Computed values

compound & system & theory & remark & result \\
\hline
TiBr4 adsorbed on Si(100)-(2×1), with one OH and one H on each dimer, and every OH on the same side of the row & coverage 0.85 per nm², intact & ωB97M-V//r2SCAN+rVV10 & not checked against measurements & adsorbate binding energy Eb (more negative = stronger binding) -0.99 eV \\
monocation [Zn(C4H4NO2)(H2O)5]⁺ in water solution & octahedral, singlet, ligand bound by 1 amide N; ligand, in any protonation state: succinimidate & ωB97M-V/SMD//B3LYP-D4 with no outer waters & - & HOMO level -10.191 eV; LUMO eigenvalue (state may have diffuse character) 0.429 eV; continuum solvation energy -320.9 kJ mol⁻¹; dipole moment in the center-of-mass frame 10.49 D \\